C$_2$H$_8$Cl$_2$N$_4$Te$_2$Zn [P-1] by mBJ (remark: doubtful) -> electron effective mass m* 7.94 m₀
MnPd$_5$Si [P4/mmm], +3.6% (001) biaxial strain by LDA -> volume per atom 15 Å3/atom
NbV$_3$Mo$_2$Si$_2$ [Pmm2], +0.5% strain applied along the [010] axis by HSE06 -> D(E) averaged from about 0.2 eV below to about 0.2 eV above E$_F$ 0.307 states/eV per atom, energy relative to the unstrained structure 0.424 meV atom⁻¹, tension-positive uniaxial stress 1.940 GPa
C$_{11}$H$_{12}$FAtN$_4$O$_3$ [P1] by rVV10 (remark: doubtful: the cell isn't fully relaxed) -> electron effective mass m* 1.92 m₀